HgZn3Se2Te2 [P3m1] by N12 → bulk modulus B0 48 GPa